Crystal  Functional  Remark  Segregation energy referenced to the identical defect in bulk IrAl (negative values favor segregation) [eV]
diffusion of the pair of substitutional Ru and a vacancy on Al sites along the Σ5 (310)[001] symmetric tilt grain boundary in CsCl-type IrAl  DFT (PBEsol)  not checked against measurements; not relaxed in its magnetic state  -0.86